Calculated properties

At the r2SCAN shifted to the HSE06 gap level, Cs2B12Cl12 [No. 148] shows a long-wavelength refractive index of 1.70, a high-frequency dielectric constant ε_∞ of 2.89, a RI at 589 nm of 1.72, a double refraction at long wavelengths of 0.003, a Δn at 589 nm of 0.004 and a reciprocal dispersive power of 42.